Q: What does MACE-MPA-0 (machine-learned potential) give for Co2Ag3Cu2 in #12 (remark: without LO-TO splitting)?
A: The top optical phonon is 216 cm⁻¹.